Calculated properties

## octafluorocyclobutane adsorbed on bare Si0.5Ge0.5(100), with buckled dimers (p(2×2)), coverage 0.82 per nm², intact
HSE06-D3//r²SCAN+rVV10 results
remark: the same calculation in r2SCAN+rVV10 missed its lab check; one random arrangement of the alloy
adsorption energy, defined as E(adsorbate/surface) − E(surface) − E(free adsorbate): -0.35 eV

## bare Ru(0001) surface, isopropoxodimethylaluminium adsorbed, 1.01 nm² cell
transition-state theory on optB88-vdW//r²SCAN+rVV10 results
remark: not checked against measurements
Arrhenius parameter Ea of molecular desorption at 250 °C: 1.96 eV
lg(k_des/s⁻¹), molecular desorption, T = 150 °C: -3.4
lg(k_des/s⁻¹), molecular desorption, T = 250 °C: 1.1
lg(k_des/s⁻¹), molecular desorption, T = 350 °C: 4.1
lg(k_des/s⁻¹), molecular desorption, T = 450 °C: 6.3

## θ-copper dialuminide (I4/mcm, tetragonal), substitutional Ge impurity at the Cu site
DFT (r2SCAN) results
remark: not checked against measurements
relaxation volume: 8.2 Å³
rate of change of formation energy with (001) in-plane biaxial tensile strain: -26 meV/%
formation energy change per unit tensile strain under [100] uniaxial stress: -8 meV/%

## gas-phase dissociative ionization e⁻ + GaMe2(tBu) → GaMe(tBu)⁺ + CH3 + 2 e⁻
r²SCAN-D4//ωB97X-D3(BJ) results
remark: not checked against measurements
Eth (thermochemical, 0 K): 8.73 eV

## free-standing TiO2(001) thin film (rutile, P42/mnm, 10 cation layers), 2×2 cell, with 2 NH3 taken up on each face per 84 Å² cell
LDA on r²SCAN+rVV10 geometries results
remark: not checked against measurements
surface formation energy (mean of both faces, relative to the crystal and free NH3 at 0 K): 1.01 J/m^2
mean NH3 uptake energy per molecule, relative to the adsorbate-free film (negative if downhill): -1.511 eV

## a-InGaZnO (In:Ga:Zn = 2:1:2), O atom (bonded to 2 In and 1 Ga; 2.72 Å from the defect) at interstitial H (charge -1; as H on metal; nearest metals In at 1.9 Å, In at 2.0 Å, Zn at 3.1 Å, Zn at 3.2 Å and In at 3.3 Å)
DFT (r2SCAN) results
remark: not checked against measurements; a learned potential made the glass; the structure isn't a minimum in HSE06; usually not the lowest form at this charge; without the cell's charged background, about 0.2 eV higher per unit of positive charge; with the core hole its sign may differ
O 1s binding energy shift without final-state effects, relative to the O average in the defect-free film: -0.41 eV
initial-state O 1s core-level shift (CLS) from the same atom's binding energy in the pristine structure: 0.10 eV

## gas-phase reaction Mo(cyclo[CH2CHCHCHCHCHCH])(CO)2 + Si(OH)(NH2)3 → MoH(cyclo[CH2CHCHCHCHCHCH])(OSi(NH2)3)(CO)2, second reactant: a molecular model of a silanol on nitride; surface modeled: silicon nitride
ωB97M-V//ωB97X-D3(BJ) results
κ_Eckart (highest TS, 100 °C): 1.6
κ_Eckart (highest TS, 200 °C): 1.4
κ_Eckart (highest TS, 300 °C): 1.2
κ_Eckart (highest TS, 400 °C): 1.2

## gaseous SbF
PBE0-D3(BJ) results
μ: 2.29 D
highest occupied molecular orbital eigenvalue, ε_HOMO: -6.44 eV
computed HOMO–LUMO gap: 3.58 eV
zero point energy: 3.7 kJ/mol
S°_298: 240 J/(mol K)
harmonic IR peak position of the most intense band: 612 cm^-1